Calculated properties

## TaCu2Al5 [I4/mmm]
GGA-PBEsol results
lowest optical phonon frequency at Γ (imaginary shown as negative): 106.7 1/cm